formula  case  functional  remark  quadrupole coupling C_Q of ¹⁷O [MHz]  field-gradient asymmetry η
amorphous InGaZnO4  O atom (bonded to 3 In and 1 Ga; 3.29 Å from the defect) at an O vacancy (charge 0; the missing O was bonded to 1 In, 1 Ga and 2 Zn; nearest metals Ga at 1.7 Å, Zn at 1.8 Å, Zn at 2.3 Å, In at 2.4 Å and Zn at 3.2 Å)  r2SCAN  such values missed their lab check; a learned potential made the glass; the sign means little, as η is near 1  -2.55  0.92